We ran HSE06 on substitutional O on the C sublattice with added H, close to the interface of SiO2 on 4H-SiC(11-20) (interface 1, 2.5 Å inside the 4H-SiC) (remark: one site in one model; one charge is only metastable; includes a wider rearrangement of the stack; this method missed its lab check) and found that its transition level above valence band of 4H-SiC (+2/+1) is -0.24 eV.